CO4Sn in I-4, (100) surface, slab thickness = 7.3 Å by HSE06@PBE -> ionization energy 9.40 eV
Bi2Te3 (bismuth telluride) in R-3m, atomically thin sheet, layer count 2 by PBE+rVV10L -> ionization energy 5.08 eV; vs observed: Bi2Te3 (R-3m): ionisation energy = 5.3 eV (photoemission threshold)
GeO4Si in Pmn2_1, (100) surface, slab thickness = 5.6 Å by revPBE+D3(BJ) -> ionization energy 8.07 eV
InN2Sc, (100)-cut slab, ≈10-Å-thick layer, film plane {110} in the underlying cubic frame, outermost Sc exchanged for Y by GGA-PBE -> ionization energy 3.22 eV